{"compound": "CuAlTeSe", "space_group": "Cc, no. 9", "method": "HSE06", "calculated E_gap [eV]": 2.2}
{"compound": "Ca3Ga5", "space_group": "Cmcm", "method": "r2SCAN", "r2SCAN full-QHA average linear CTE at room temperature [ppm/K]": 18.7, "absolute ratio of negative- to positive-Grüneisen mode contributions to thermal expansion at room temperature, calculated with r²SCAN [%]": 0.00, "minimum principal CTE α_min at room temperature (r2SCAN) [ppm/K]": 14.9, "maximum coefficient of linear thermal expansion in any direction at room temperature (r2SCAN) [ppm/K]": 19.5}